{"compound": "bare Ru(0001)", "system": "reaction RuO4 → RuO3* + O* at a full inhibitor layer of ethanethiol (bound by EtSH → C2H5S* + ½ H2; 6.3 per nm²), less one molecule per cell,, 1.57 nm² cell", "method": "rev-vdW-DF2//r2SCAN+rVV10", "remark": "not checked against measurements; the inhibitors move aside, over an unknown barrier", "reaction energy with the products still adsorbed, referenced to the separated reactants [eV]": -3.46}
{"compound": "amorphous WO3, OH coverage 4.1 nm⁻² (native WOx model)", "system": "reaction [C2H3O2]* + HfCl4 → Cl* + [C2H3O2]HfCl3 at a full inhibitor layer of acetic acid (bound by AcOH + OH* → C2H3O2* + H2O; 3.4 per nm²), 1.46 nm² supercell", "method": "ωB97M-V//r2SCAN+rVV10", "remark": "not checked against measurements; one patch of a glass that a learned potential made", "reaction energy with the products still adsorbed, referenced to the separated reactants [eV]": -0.98, "ΔE_r for non-interacting reactants going to non-interacting products [eV]": -0.07}
{"compound": "decomposition of surface-bound SiCl3OH to surface-bound SiCl3 and OH on silicon-terminated tetragonal WSi2(112)", "method": "RPBE//rev-vdW-DF2", "remark": "not checked against measurements", "reaction energy for separately adsorbed reactants and products [eV]": -1.09}
{"compound": "Langmuir–Hinshelwood step NH3* + I* → NH2* + HI* on the Si termination of RhSi(011) (structure type MnP, lattice constants b < a < c)", "method": "optB88-vdW//rev-vdW-DF2", "remark": "not checked against measurements", "reaction energy for separately adsorbed reactants and products [eV]": 1.15}
{"compound": "amorphous SiO2 surface with an OH density of 4.1 nm⁻²", "system": "reaction O-H* + HfCp(NMe2)3 → O-Hf(C5H5)(NMe2)2* + HNMe2 (HfCp(NMe2)3 = (cyclopentadienyl)tris(dimethylamido)hafnium) at a full inhibitor layer of trimethoxy(phenyl)silane (bound by SiPh(OMe)3 + H* → SiC8H11O2* + CH4O; 2.1 per nm²), 1.45 nm² supercell", "method": "rev-vdW-DF2//r2SCAN+rVV10", "remark": "not checked against measurements; one patch of a glass that a learned potential made; the slab has a lower form", "reaction energy with the products still adsorbed, referenced to the separated reactants [eV]": 0.51, "ΔE_r for non-interacting reactants going to non-interacting products [eV]": 0.13}
{"compound": "step in which adsorbed TiBr4 and adsorbed AlI2 react to give adsorbed AlBrI2 and adsorbed TiBr3 on Al-terminated Al3Ti(110)", "method": "rev-vdW-DF2", "remark": "this method puts whole depositions too far uphill; the program warned about an electronic state", "reaction energy for separately adsorbed reactants and products [eV]": 0.14}
{"compound": "the reaction CpH* → (Cp)* + H* on Ni/Si-terminated NiSi(010) (axes b < a < c)", "method": "RPBE//rev-vdW-DF2", "remark": "not checked against measurements", "reaction energy for separately adsorbed reactants and products [eV]": 0.05}
{"compound": "amorphous Al2O3 surface with an OH density of 7.2 nm⁻²", "system": "reaction OH* + ethanedithiol → C2H5S2* + H2O (ethanedithiol = 1,2-ethanedithiol), 1.11 nm² supercell", "method": "r2SCAN+rVV10", "remark": "not checked against measurements; one patch of a glass that a learned potential made; the slab has a lower form", "reaction energy with the products still adsorbed, referenced to the separated reactants [eV]": -0.81, "ΔE_r for non-interacting reactants going to non-interacting products [eV]": -0.20, "gaseous product desorption energy [eV]": 0.61}
{"compound": "formation of CH3* and CH* from CH3CH* on the Mo/N-terminated (001) facet of β-phase Mo2N", "method": "r2SCAN+rVV10//rev-vdW-DF2", "remark": "not checked against measurements", "reaction energy for separately adsorbed reactants and products [eV]": -0.62}
{"compound": "*NH3 + *O → *NH2 + *OH on Mo(321)", "method": "r2SCAN+rVV10//rev-vdW-DF2", "remark": "not checked against measurements", "reaction energy for separately adsorbed reactants and products [eV]": -0.62}
{"compound": "cleavage of bromine from surface-bound SiBr2N(CH3)2, with SiBrN(CH3)2 and Br both staying adsorbed, on TaSi2(10-12) terminated by silicon", "method": "RPBE//rev-vdW-DF2", "remark": "not checked against measurements", "reaction energy for separately adsorbed reactants and products [eV]": -0.22}
{"compound": "amorphous InGaZnO4 surface with an OH density of 6.9 nm⁻²", "system": "reaction O-H* + O-AlCl2* → (O)2AlCl* + HCl (later ligand exchange; following O-H* + AlCl3 → O-AlCl2* + HCl; the grafted Al is bonded to one O and one OH of the surface), 1.16 nm² surface cell", "method": "ωB97M-V//r2SCAN+rVV10", "remark": "not checked against measurements; may be largely strain; one patch of a glass that a learned potential made; other bonds change too", "energy of reaction to the separated products [eV]": 1.85}
{"compound": "cyclo[CCCHCHCH]* to CCHCHCHC* over Si-terminated Mo3Si(110)", "method": "RPBE//rev-vdW-DF2", "remark": "not checked against measurements", "reaction energy for separately adsorbed reactants and products [eV]": 0.34}
{"compound": "amorphous HfO2 with 6.7 OH per nm²", "system": "reaction O-H* + HfI4 → O-HfI3* + HI at a full inhibitor layer of trimethoxy(propyl)silane (bound by Si(nPr)(OMe)3 + H* → SiC5H13O2* + CH4O; 2.5 per nm²), 1.19 nm² cell", "method": "optB88-vdW//r2SCAN+rVV10", "remark": "not checked against measurements; one patch of a glass that a learned potential made", "reaction energy with the products still adsorbed, referenced to the separated reactants [eV]": -0.78}
{"compound": "clean (110) facet of W", "system": "reaction Hf(MeCp)2Me(OMe) → Hf(MeCp)2(OMe)* + Me* (Hf(MeCp)2Me(OMe) = methoxo(methyl)bis(methylcyclopentadienyl)hafnium) at a full inhibitor layer of ethanol (bound by EtOH → C2H5O* + ½ H2; 6.7 per nm²), 1.48 nm² supercell", "method": "optB88-vdW//r2SCAN+rVV10", "remark": "not checked against measurements; a product has no bond to the surface, and might desorb; the inhibitors move aside, over an unknown barrier", "reaction energy with the products still adsorbed, referenced to the separated reactants [eV]": 0.45}
{"compound": "Ir(111) with 3.9 Br/nm² on the terrace", "system": "etch step *IrBr + *Br → IrBr2(g) (the Ir is an adatom, and takes Br from the terrace), 1.02 nm² surface cell", "method": "RPBE//r2SCAN+rVV10", "remark": "not checked against measurements; its electronic state is in doubt; the open-shell product is less sure", "E_rxn to the isolated products [eV]": 2.96, "energy change on desorption of the gaseous product [eV]": 3.13}